Simulation summary

Within LAK on r2SCAN geometries, a Ga atom (bonded to 4 O; 2.43 Å from the defect) at interstitial H (charge -1; as a hydroxyl; nearest metals Ga at 2.4 Å, Ga at 2.5 Å, Ga at 2.7 Å, Ga at 2.8 Å and In at 3.2 Å) in amorphous oxide of In and Ga in the atomic ratio 1:2 (remark: such values missed their lab check; a learned potential made the glass; it may ionize in a larger cell; metals trap two of the electrons, and in HSE06 such forms are almost never as stable as charge +1) is found to have a quadrupole coupling C_Q of ⁷¹Ga of 19.6 MHz.
A Ga atom (bonded to 4 O; 2.50 Å from the defect) at interstitial H (charge +1; as a hydroxyl; nearest metals Ga at 2.4 Å, Ga at 2.4 Å, Ga at 2.5 Å, Ga at 2.5 Å and Ga at 2.6 Å) in amorphous Ga2O3 was studied in LAK on r2SCAN geometries (remark: such values missed their lab check; a learned potential made the glass), where its quadrupole coupling C_Q of ⁷¹Ga equals -15.2 MHz.
Within HSE06 on r2SCAN geometries, a Ga atom (bonded to 5 O; 3.31 Å from the defect) at interstitial H (charge +1; as a hydroxyl; nearest metals Ga at 2.3 Å, Ga at 2.5 Å, Ga at 2.5 Å, Ga at 2.9 Å and Zn at 3.0 Å) in amorphous In-Ga-Zn oxide (In:Ga:Zn = 2:3:1) (remark: such values missed their lab check; a learned potential made the glass; includes a lasting rearrangement of the glass) is found to have a quadrupole coupling C_Q of ⁷¹Ga of -15.1 MHz.
A Ga atom (bonded to 5 O; 3.58 Å from the defect) at an O vacancy with one H 2.6 Å away (charge -1; as H on metal; the missing O was bonded to 1 In and 2 Ga; the metals nearest to the vacant site are Ga at 1.4 Å, In at 1.9 Å, Ga at 2.1 Å, Zn at 3.1 Å and Ga at 3.4 Å) in a-InGaZnO (In:Ga:Zn = 1:4:1) was studied in LAK on r2SCAN geometries (remark: such values missed their lab check; a learned potential made the glass; metals trap two of the electrons, and in HSE06 such forms are almost never as stable as charge +1), where its quadrupole coupling C_Q of ⁷¹Ga equals -27.5 MHz.